rock-salt CdS (space group Fm-3m), (110) surface, 5.7 Å film
functional: PBE
remark: doubtful: it includes the strain energy of another functional's geometry
γ<sub>surf</sub>: 0.65 J/m²

W<sub>2</sub>Ti (space group P-3m1, No. 164), (0001) slab, 11.0 Å thin film
functional: EAM (force field)
γ<sub>surf</sub>: 2.79 J/m²

Li2PdIn (space group F-43m), (110) surface, 8.9 Å film
functional: LDA
γ<sub>surf</sub>: 1.16 J/m²

PbCdSe2 (space group Pmn21), (100) surface, 6.1 Å film
functional: PBEsol
γ<sub>surf</sub>: 0.58 J/m²

Ruddlesden-Popper SnBa<sub>2</sub>O<sub>4</sub> (space group I4/mmm, No. 139), (001) slab, 13.3 Å thin film
functional: vdW-DF-cx
γ<sub>surf</sub>: 0.73 J/m²

RbGaF4 (space group I-4m2), (100) surface, 7.4 Å film
functional: PBE
remark: doubtful: it includes the strain energy of another functional's geometry
γ<sub>surf</sub>: 0.05 J/m²

Zn<sub>2</sub>CdO<sub>3</sub> (space group Imm2, No. 44), (010) slab, 5.0 Å thin film
functional: SevenNet-l3i5+D3(BJ) (machine-learned potential)
γ<sub>surf</sub>: 1.14 J/m²

Fe (space group Fm-3m, No. 225), (111) slab, 9.8 Å thin film
functional: r²SCAN
remark: doubtful
γ<sub>surf</sub>: 2.99 J/m²
measured: Fe (phase not stated): mean surface energy = 1.95 J/m² (crystal-vapor)

AlNiCoAs (space group Pmc2<sub>1</sub>, No. 26), (010) slab, 11.4 Å thin film
functional: MACE-MPA-0 (machine-learned potential)
γ<sub>surf</sub>: 1.77 J/m²

Ti<sub>2</sub>GeSi<sub>3</sub> (space group C222<sub>1</sub>, No. 20), (110) slab, 11.9 Å thin film
functional: PBEsol
γ<sub>surf</sub>: 1.91 J/m²

CdZnS2 (space group P3m1), (11-20) surface, 3.9 Å film
functional: PET-OMat-S (machine-learned potential)
γ<sub>surf</sub>: 0.25 J/m²

IrTiSi<sub>2</sub> (space group Pmc2<sub>1</sub>, No. 26), (010) slab, 4.7 Å thin film
functional: r²SCAN
remark: doubtful: it includes the strain energy of another functional's geometry
γ<sub>surf</sub>: 1.52 J/m²

Al<sub>2</sub>S<sub>3</sub> (space group R-3c, No. 167), (10-10) slab, 5.2 Å thin film
functional: LDA
γ<sub>surf</sub>: 0.73 J/m²

CoCuSi4 (space group R-3m), (11-20) surface, 3.8 Å film
functional: PBEsol
γ<sub>surf</sub>: 1.42 J/m²

ZnHg<sub>3</sub>Cd<sub>2</sub>Te<sub>6</sub> (space group Cm, No. 8), (010) slab, 6.7 Å thin film
functional: r²SCAN
remark: doubtful: it includes the strain energy of another functional's geometry
γ<sub>surf</sub>: 0.18 J/m²

WVSi<sub>4</sub> (space group Cmmm, No. 65), (010) slab, 7.8 Å thin film
functional: PBE+rVV10L
remark: doubtful: it includes the strain energy of another functional's geometry
γ<sub>surf</sub>: 2.60 J/m²

CuZn (space group R-3m), (11-20) surface, 3.9 Å film
functional: PBE+D3
remark: doubtful: it includes the strain energy of another functional's geometry
γ<sub>surf</sub>: 1.84 J/m²

MnSb (space group P6<sub>3</sub>/mmc, No. 194), (11-20) slab, 8.0 Å thin film
functional: rev-vdW-DF2
remark: doubtful: it includes the strain energy of another functional's geometry
γ<sub>surf</sub>: 1.17 J/m²

α′-InAg<sub>3</sub>, (111) slab, 14.7 Å thin film
functional: r²SCAN+SOC
remark: doubtful: it includes the strain energy of another functional's geometry
γ<sub>surf</sub>: 0.75 J/m²

Mo<sub>5</sub>W<sub>2</sub> (space group R-3m, No. 166), (0001) slab, 19.0 Å thin film
functional: PBE
remark: doubtful: it includes the strain energy of another functional's geometry
γ<sub>surf</sub>: 3.06 J/m²

RuBiO<sub>3</sub> (space group R3c, No. 161), (11-20) slab, 5.8 Å thin film
functional: MACE-MPA-0 (machine-learned potential)
γ<sub>surf</sub>: 0.81 J/m²

ZrB<sub>12</sub> (space group Fm-3m, No. 225), (001) slab, 7.4 Å thin film
functional: MACE-MPA-0 (machine-learned potential)
γ<sub>surf</sub>: 3.12 J/m²

CoFeB<sub>2</sub> (space group Pmn2<sub>1</sub>, No. 31), (100) slab, 6.0 Å thin film
functional: MACE-MPA-0 (machine-learned potential)
γ<sub>surf</sub>: 2.69 J/m²

L10 CuAu, (110) slab, 8.0 Å thin film
functional: LDA
remark: doubtful: it includes the strain energy of another functional's geometry
γ<sub>surf</sub>: 1.64 J/m²

Al<sub>3</sub>GaN<sub>4</sub> (space group P3m1, No. 156), (11-20) slab, 7.9 Å thin film
functional: PBE
γ<sub>surf</sub>: 2.06 J/m²

L12 Cu<sub>3</sub>Pd, (111) slab, 6.3 Å thin film
functional: MACE-MPA-0 (machine-learned potential)
γ<sub>surf</sub>: 1.28 J/m²

Ag (space group Fm-3m, No. 225), (311) slab, 12.5 Å thin film
functional: PBE
γ<sub>surf</sub>: 0.85 J/m²
measured: Ag (Fm-3m): mean surface energy = 1.14 J/m²

In<sub>2</sub>AuNi<sub>3</sub> (space group I4mm, No. 107), (100) slab, 3.9 Å thin film
functional: PBEsol
γ<sub>surf</sub>: 1.32 J/m²

MoW<sub>3</sub> (space group Cmmm, No. 65), (010) slab, 6.7 Å thin film
functional: WC
remark: doubtful: it includes the strain energy of another functional's geometry
γ<sub>surf</sub>: 3.57 J/m²

CoFe<sub>4</sub> (space group C2/c, No. 15), (001) slab, 4.4 Å thin film
functional: revPBE
remark: doubtful: it includes the strain energy of another functional's geometry
γ<sub>surf</sub>: 3.59 J/m²

ScCrC2 (space group P63/mmc), (11-20) surface, 6.5 Å film
functional: PBE
remark: doubtful
γ<sub>surf</sub>: 2.60 J/m²

chalcopyrite AlCuTe<sub>2</sub>, (110) slab, 4.2 Å thin film
functional: PBE+D4
remark: doubtful: it includes the strain energy of another functional's geometry
γ<sub>surf</sub>: 0.49 J/m²